DFT results

CrCuS4Zr (Cm, #8) / r²SCAN / C11: 109 GPa / C12: 34.3 GPa / C13: 35.3 GPa / C22: 145 GPa / C23: 35.1 GPa / C33: 119 GPa
CsInO8S2 (P-3, #147) / r²SCAN / electron density-of-states effective mass: 0.77 mₑ / effective density of states at the conduction band edge at 300 K: 1.7e+19 cm^-3 / energy separation between the two lowest conduction bands: 2.45 eV / hole effective mass m_p*: 4.8 mₑ / valence-band density-of-states effective mass: 7.4 mₑ / effective density of states at the valence band edge at 300 K: 5.1e+20 cm^-3
Ga3InN4 (Cm, #8) / r²SCAN / per-atom electron population of the occupied In(5s) states: 0.7 / band center ε_5s − E_VBM of occupied In states: -6.04 eV / per-atom electron population of the occupied In(5p) states: 1.0 / band center ε_5p − E_VBM of occupied In states: -3.14 eV / per-atom electron population of the occupied Ga(4s) states: 0.8 / band center ε_4s − E_VBM of occupied Ga states: -7.23 eV
CaIn15Sn4 (P4/mmm, #123) / r²SCAN / absorption cross section per unit volume of a small sphere in water from 400 to 700 nm: 4.8 μm²/μm³ / absorption cross section per unit volume of a small sphere in water from 700 to 1350 nm: 1.3 μm²/μm³